We ran transition-state theory on r²SCAN+rVV10 on Si3H8 adsorbed on methylated amorphous SiO₂ with 2.8 Si-CH₃/nm² and 1.4 OH/nm² (model of SiOCH) (simulation cell cross-section 1.45 nm²) (remark: not checked against measurements; one patch of a glass that a learned potential made; the slab may have a lower form) and found that its log10 of the rate constant for non-dissociative desorption in s⁻¹ at 150 °C is 12.3.
When H2 adsorbed on amorphous Si₃N₄ (4.3 NH₂/nm², 4.3 NH/nm²) after the reaction Mo(cht)(CO)₃ → Mo(cht)(CO)₂* + CO (simulation cell cross-section 1.16 nm²) is calculated with transition-state theory on optB88-vdW//r²SCAN+rVV10 (remark: not checked against measurements; one patch of a glass that a learned potential made; the slab has a lower form), the log10 of the rate constant for non-dissociative desorption in s⁻¹ at 150 °C is 12.9, the log10 of the rate constant for non-dissociative desorption in s⁻¹ at 250 °C is 13.0, the log10 of the rate constant for non-dissociative desorption in s⁻¹ at 350 °C is 13.0 and the log10 of the rate constant for non-dissociative desorption in s⁻¹ at 450 °C is 12.9.